First-principles data

According to r²SCAN, the Ti-F pair (Ti on Cu's site and F on Cu's site) in Cu (Fm-3m) (108-site supercell, 4.43 Å apart, on lattice sites 4.37 Å apart, sharing 1 host neighbour) has a change in relaxation volume upon pair formation of 0.0 Å3, a maximum host-atom displacement of 0.07 Å, a Bader charge on Ti of 1.39 e, a nearest Ti–Cu separation of 2.55 Å, a Ti off-site displacement of 0.00 Å and a Bader charge on F of -0.75 e.